First-principles data

Ag2Au2GeSb3 (P4/mmm) by r²SCAN -> formation energy from the elements 0.16 eV per atom